DFT results

When undoped RbCl (Fm-3m) is measured, the band gap is 8.3 eV. At the PBEsol level, substitutional Se on the Cl site (Se_Cl) (site 2 of 2) in RbCl (R3m) (sublattice concentration 1/14) shows a theoretical widest band gap in the vicinity of the Fermi level of 2.815 eV and a theoretical ε(lowest unoccupied) − ε(highest occupied) of 0.476 eV. According to r2SCAN, Si substituting for Al in Heusler ScPd2Al (Fm-3m) (1 in 8) has a ΔE_sub of 0.61 eV. At the HSE06 level, Pb substituting for Sn in Ag2MnSnS4 (I-42m) (1 in 4) shows a ΔE_sub of 1.16 eV. According to PBEsol, SrPd2GaSn (100) (P4/nmm) (t_film = 4.6 Å) has a specific surface energy of 0.86 J m-2. At the r2SCAN+SOC level, the (110) surface of Pt3Pd2 (I4/mmm) (7.8 Å film) shows a theoretical band gap E_g of 0.00 eV. At the vdW-DF-cx level, Cs2KRbTe6 (Cm) shows a m_h* (harmonic average over directions) of 0.562 m₀ and a CsRbTe3–CsKTe3 mixing energy (Cmc21 endmembers as reference) of 0.609 meV per atom. According to SOGGA, Ba2V3O9 (P21) has a max. atomic spin moment m_s of 0.916 Bohr magnetons. At the r2SCAN level, substitutional Ga on the Zn site (Ga_Zn) (site 1 of 3) in Hf6CuZn5 (C2/m) (sublattice concentration 1/10) shows an a of 8.023 Å, a lattice parameter b of 13.87 Å, a lattice parameter c of 4.622 Å, a ⟨d_NN⟩ (dopant site, 8-fold coordination) of 2.837 Å and a ΔV_atom/V_atom of 0.082 %. At the GW (G₀W₀@r2SCAN) level, GaAl2P3 (Cc) shows a theoretical band gap E_g of 2.51 eV. According to EV93, CrIr5 (110) (P4/mmm) (t_film = 3.8 Å) has a WF of 4.82 eV. At the LDA level, neutral Li in an interstitial position (Li_i) in Sr2CdTeO6 (C2/m) (30 atoms per supercell, pure elements as reference) (remark: doubtful: it includes the strain energy of another functional's geometry) shows a defect formation enthalpy ΔH_f of -0.20 eV. At the r2SCAN level, WMoRuCo5 (Amm2) shows a density of states N(E) averaged over approximately E_F ± 0.4 eV of 0.839 states/eV per atom. At the MN15 level, substitutional Ge on the Sn site (Ge_Sn) in SnZrCl6 (R-3) (sublattice concentration 1/4) (remark: doubtful: the cells may differ in a second way, such as a distortion that only some of them made, so their differences needn't come from the stated change) shows a theoretical widest band gap in the vicinity of the Fermi level of 5.542 eV and a theoretical ε(lowest unoccupied) − ε(highest occupied) of 5.542 eV. According to LDA, neutral Si on the Ge site (Si_Ge) in SnGe4SiN8 (I-4) (28-atom simulation cell) has a theoretical widest band gap in the vicinity of the Fermi level of 1.809 eV and a theoretical ε(lowest unoccupied) − ε(highest occupied) of 1.809 eV. According to v2-sregTM, ordered Mg0.5Hg0.5S (110) (Pmc21) (t_film = 10.6 Å) has a VBM depth below vacuum of 6.18 eV. According to LDA, a neutral Pb self-interstitial (Pb_i) in Ca2ZrPbO6 (R3) (40 atoms per supercell, pure elements as reference) (remark: doubtful: it includes the strain energy of another functional's geometry) has a defect formation enthalpy ΔH_f of 3.11 eV. According to PBEsol, BaIn3Bi2 (110) (C2/m) (t_film = 10.6 Å) has a WF of 3.45 eV. At the HSE06 level, Sr3HfV2O9 (P-3m1) shows a density of states N(E) averaged over approximately E_F ± 0.4 eV of 0.001 states/eV per atom and a max. atomic spin moment m_s of 0.842 Bohr magnetons. According to r2SCAN, MgHfIr2 (Fm-3m) has a volume of 15.9 Å³ per atom. At the r2SCAN level, WSb2S (110) (C2/m) (t_film = 9.4 Å) shows an average nearest-neighbor distance of 2.544 Å, a distance between the top and bottom atomic planes of the slab of 8.946 Å and a shortest interatomic distance d_min of 2.245 Å. At the r2SCAN level, Sb substituting for Si in Nb3Si2 (P4/mbm) (1 in 12) shows a density of states N(E) averaged over approximately E_F ± 0.4 eV of 0.560 states/eV per atom. At the LDA level, full-Heusler MnFe2Ge (110) (t_film = 4.0 Å) shows a theoretical band gap E_g of 0.00 eV. At the LDA level, the neutral Al vacancy (V_Al) (next to 4 Co and 4 Ni) in Co2NiAl3 (P4/mmm) (24-atom simulation cell) shows a density of states N(E) averaged over approximately E_F ± 0.4 eV of 0.515 states/eV per atom. At the BEEF-vdW level, the neutral Pt vacancy (V_Pt) (site 1 of 3) in Pt5AgZn6 (Cmmm) (36 atoms per supercell, pure elements as reference) (remark: doubtful: it includes the strain energy of another functional's geometry) shows a defect formation enthalpy ΔH_f of 1.33 eV. At the PBEsol level, the (11-20) surface of MnFeCoNi (P3m1) (6.1 Å film) (remark: doubtful: the cells may differ in a second way, such as a distortion that only some of them made, so their differences needn't come from the stated change) shows a density of states N(E) averaged over approximately E_F ± 0.2 eV of 1.128 states/eV per atom, a near-E_F spin polarization of -44.07 % and a max. atomic spin moment m_s of 3.840 Bohr magnetons. At the r2SCAN level, the (001) surface of rock-salt ZrN (Fm-3m) (9.1 Å film) shows a specific surface energy of 1.64 J m-2. At the LDA level, CaMg2Cu4 (100) (I4/mmm) (t_film = 6.6 Å) (remark: doubtful: it includes the strain energy of another functional's geometry) shows a specific surface energy of 1.31 J m-2. At the r2SCAN+SOC level, a neutral Zn-on-Ti antisite in Ti3Ir2Zn3 (P-62m) (24-atom cell) shows a density of states N(E) averaged over approximately E_F ± 0.4 eV of 0.560 states/eV per atom. According to r2SCAN+D3(BJ), a neutral Se vacancy (site 2 of 2) in In3TeSeS (P3m1) (36-atom cell) has an average outward relaxation of the first-neighbor shell around the defect of -0.397 Å and a largest displacement of a host atom of 0.398 Å. According to HSE06, Sr2PtNiO6 (11-20) (R-3) (t_film = 5.6 Å) (remark: doubtful: it includes the strain energy of another functional's geometry) has a specific surface energy of 0.88 J m-2. At the HSE06 level, MgNi (P63/mmc) shows a density of states N(E) averaged over approximately E_F ± 0.4 eV of 0.454 states/eV per atom. According to DSH, In4Hf2SnO12 (P1) has an onset energy of strong light absorption (abs. coeff. 10/μm) of 5.634 eV, an optical reflectance for 589 nm light of 10.16 %, an index of refraction at 589 nm of 1.936, an extinction coefficient κ (λ = 589 nm) of 0.000, an index of refraction at 193 nm of 2.357 and an extinction coefficient κ (λ = 193 nm) of 0.304.